TaGe (Pnma, orthorhombic) was studied in PBEsol, where its density of states N(E) averaged over approximately E<sub>F</sub> ± 0.2 eV equals 0.707 states/eV per atom.

Within BLYP, CuAuSc (Cmcm, orthorhombic) is found to have a density of states N(E) averaged over approximately E<sub>F</sub> ± 0.2 eV of 0.540 states/eV per atom.

Within LAK, SnTa<sub>4</sub>C<sub>2</sub>P (P-6m2, hexagonal) is found to have a density of states N(E) averaged over approximately E<sub>F</sub> ± 0.2 eV of 0.388 states/eV per atom.

ZrCr2Mn (F-43m) (on the lattice of TiCr2Mn) was studied in BEEF-vdW, where its density of states N(E) averaged over approximately E<sub>F</sub> ± 0.2 eV equals 0.683 states/eV per atom, its Fermi velocity averaged over the Fermi surface equals 4.028 10⁵ m/s and its highest spin moment of any atom equals 0.001 μ_B.